rev-vdW-DF2 run on Me2NNH2 adsorbed on bare Cu(111), adsorbed without dissociation, 1.14/nm² finished: shortest bond from adsorbate N to surface Cu = 2.16 angstrom